amorphous SiO₂ with 4.1 OH groups/nm², surface O atom (bonded to Si, and to Ga of the adsorbate; 1.2 Å below the adsorbate-free surface's top heavy atom; one of 2 alike) beside the adsorbed product of the step O-H* + O-GaMe2* → (O)2GaMe* + CH4 (earlier: GaMe3 binds at O-H and loses Me as CH4), adsorbed at an areal density of 0.69/nm² by r2SCAN+rVV10 (remark: one small patch, and a learned potential made the glass; the surface is metastable, as it has a lower form; the product may have lower forms) -> bond length O-Si 1.58 Å, bond length O-Ga (to the adsorbate) 1.76 Å